[r2SCAN+rVV10] Y4TeSe5 (space group C2/m): formation energy per atom = -2.0 eV atom⁻¹
[r2SCAN+rVV10] AlTe (space group P-6m2): stiffness matrix element C11 = 76.7 GPa, stiffness matrix element C12 = 21.1 GPa, stiffness matrix element C13 = 8.7 GPa, stiffness matrix element C33 = 27.6 GPa, stiffness matrix element C44 = 8.3 GPa
[r²SCAN] Ti2TaVC4 (space group P2/m): B0 = 285 GPa
[r²SCAN] MoCrB (space group Pmma): net magnetization = 0.19 T, electron spin polarisation at εF = -41 %
[r2SCAN+rVV10] La5ScSe6 (space group C2/m): Sc–Se nearest-neighbor distance = 2.81 Å, La–Se nearest-neighbor distance = 3.00 Å
[r²SCAN] FeCoAl2 (space group P4/mmm): d ln M/d ln V = 2.04, K = 151 GPa
[r2SCAN+rVV10] C10H16Ga2 (space group P21/c): average QTAIM atomic volume of Ga = 13.6 Å^3, average QTAIM atomic volume of C = 12.2 Å^3, average QTAIM atomic volume of H = 6.5 Å^3
[r2SCAN+U] ZnMn3O7 (space group R-3): valence band effective density of states Nv at 300 K = 5.8e+20 cm^-3, splitting between the top valence band and the next same-spin band = 0.00 eV, energy distance to the opposite-spin VBM = 0.30 eV
[r²SCAN] CsLiCdP2O7 (space group Pmc21): P–O nearest-neighbor distance = 1.51 Å, Li–O nearest-neighbor distance = 1.91 Å, Cd–O nearest-neighbor distance = 2.20 Å, Cs–O nearest-neighbor distance = 3.13 Å
[r2SCAN+rVV10] TlPbI3 (space group Cmcm): I 5p electron count per atom (filled states) = 5.3, centroid of the occupied I 5p PDOS (E_VBM = 0) = -1.45 eV
[HSE06] NaPuSn2Te4 (space group P2/m): calculated energy band gap = 1.0 eV
[r2SCAN+rVV10 shifted to the HSE06 gap] Cs2CeCu2Se4 (space group C2/m): calculated absorption onset relative to the band gap = 0.24 eV, E_onset (direct absorption, α = 10/μm) = 1.94 eV, direct contribution to the absorption coefficient at 589 nm = 16 per μm, ideal PCE at 0.5 μm absorber thickness (direct transitions only) = 25.4 %